Calculated properties

r2SCAN on HSE06 geometries gives a defect pair of a Ba substitutional on Hf and a Ti substitutional on Hf in baddeleyite-type hafnia (charge -1, spin 1/2, about C1 symmetry, nucleus: Hf with 7 O at 2.01 to 2.32 Å, 2.11 Å from the atom with the most spin) (remark: this charge is never the stable one) a site spin magnetisation (Voronoi-cell integration) of -0.004 electrons.
DD-PBE0 on HSE06 geometries predicts that a Pt substitutional on Si in 4H-silicon carbide (4H polytype, charge -2, spin 1, on the hexagonal site of Si, about C3v symmetry, nucleus: Pt with 4 C at 2.09 to 2.13 Å, part of the defect and with the most spin) (remark: the ground state is unsure) has a site spin magnetisation (Voronoi-cell integration) of 0.727 electrons.